* SrNi3O4 [Pm-3n]: DFT (r2SCAN) density of states within about 0.4 eV of the Fermi level 0.353 states/eV per atom
* hexagonal BaSrRu2O6 [P63/mmc], 6 GPa: DFT (r2SCAN) density of states within about 0.4 eV of the Fermi level 0.557 states/eV per atom
* rhombohedral Ba6Ni5S15 [R32]: DFT (r2SCAN) density of states within about 0.4 eV of the Fermi level 0.567 states/eV per atom
* trigonal In3NAs2 [P3m1]: DFT-PBEsol density of states within about 0.4 eV of the Fermi level 0.134 states/eV per atom
* monoclinic Ge2Sn7C3 [Cm]: r2SCAN+rVV10 density of states within about 0.4 eV of the Fermi level 0.275 states/eV per atom
* monoclinic Cr3AgSe8 [C2/m], spin-restricted: r2SCAN-L density of states within about 0.4 eV of the Fermi level 0.772 states/eV per atom
* triclinic C20H20F6O4PS12 [P-1], uniaxial strain ε = +1.5% along [010]: HSE06+D3(BJ) density of states within about 0.4 eV of the Fermi level 0.059 states/eV per atom
* Ca3Fe2O5Cl2 [I4/mmm]: mBEEF density of states within about 0.4 eV of the Fermi level 0.195 states/eV per atom, spin polarisation near the Fermi level -59.75 %, largest spin moment on one atom 3.990 μB
* monoclinic Fe2Co5Ni5 [C2/m]: BEEF-vdW density of states within about 0.4 eV of the Fermi level 1.006 states/eV per atom, spin polarisation near the Fermi level -65.02 %, largest spin moment on one atom 2.653 μB
* VFe5S8 [Pm], at 10 GPa: mBEEF density of states within about 0.4 eV of the Fermi level 0.515 states/eV per atom
* monoclinic PbSnCuSe3 [P21/m], at the lattice parameters of BaSnCuSe3: DFT (LDA) density of states within about 0.4 eV of the Fermi level 0.443 states/eV per atom
* NiCu10Al3 [P3m1], at 12 GPa: DFT (LDA) (remark: doubtful) density of states within about 0.4 eV of the Fermi level 0.386 states/eV per atom
* orthorhombic Mg5Ni6Al [Immm]: r2SCAN+rVV10 density of states within about 0.4 eV of the Fermi level 0.500 states/eV per atom
* orthorhombic PuRu2Si2 [Fmmm]: PBEsol+SOC (remark: not the ground state) density of states within about 0.4 eV of the Fermi level 1.464 states/eV per atom, largest spin moment on one atom 4.373 μB, largest orbital moment on one atom, in size 2.680 μB
* orthorhombic ScPd [Cmmm]: WC density of states within about 0.4 eV of the Fermi level 0.732 states/eV per atom
* orthorhombic CuInSn [Fmm2]: DFT (LDA) density of states within about 0.4 eV of the Fermi level 0.360 states/eV per atom
* W3GaC2 [P63/mmc]: hybrid DFT (HSE06) density of states within about 0.4 eV of the Fermi level 0.490 states/eV per atom
* triclinic ordered Sr0.25Ca1.75Ni [P1]: HSE12s density of states within about 0.4 eV of the Fermi level 0.587 states/eV per atom
* orthorhombic Cu3AsS3Se [Ama2]: SCAN density of states within about 0.4 eV of the Fermi level 0.233 states/eV per atom
* orthorhombic CaScAl4 [Pmma]: DFT (LDA) density of states within about 0.4 eV of the Fermi level 0.529 states/eV per atom
* orthorhombic NbRu6Si5 [Cmmm]: mBEEF density of states within about 0.4 eV of the Fermi level 0.485 states/eV per atom
* triclinic Y2FeCoGe4 [P1]: N12 density of states within about 0.4 eV of the Fermi level 0.582 states/eV per atom
* trigonal Pd2SbTe3 [P-3m1]: SG4 density of states within about 0.4 eV of the Fermi level 0.461 states/eV per atom
* orthorhombic MnGa2BiO8 [Cmmm]: DFT (r2SCAN) density of states within about 0.4 eV of the Fermi level 0.205 states/eV per atom, spin polarisation near the Fermi level 88.31 %, largest spin moment on one atom 2.448 μB